Computed values

crystal; system; theory; remark; shortest distance from O to the nearest O [Å]; shortest distance from O to the nearest Ni [Å]; shortest distance from O to the nearest Al [Å]; shortest distance from Ni to the nearest Ni [Å]; shortest distance from Ni to the nearest Al [Å]; shortest distance from Al to the nearest Al [Å]
amorphous-phase Ni30Al45O25; melt-and-quench method; DFT (PBEsol); "its elements have begun to separate, so it may depend on the cell's size; a learned potential made the glass"; 2.40; 1.98; 1.71; 2.18; 2.23; 2.53